Simulation summary

According to HSE06 hybrid DFT, gallium-site manganese in gallium nitride (charge -1, spin 5/2, about C3v symmetry, nucleus: Ga with 4 N at 1.90 to 1.96 Å, 3.19 Å from the atom with the most spin, mean of 6 alike) has a ⁶⁹Ga quadrupole coupling constant of -13.0 MHz, an asymmetry parameter η of 0.25, an integrated spin magnetization in the atom's Voronoi volume of 0.010 electrons, a s contribution to the site's PAW-sphere spin magnetisation of 0.002 electrons, a spin-up minus spin-down p occupation in the atom's PAW sphere of 0.003 electrons and a d-orbital spin population in the atom's PAW sphere of 0.003 electrons.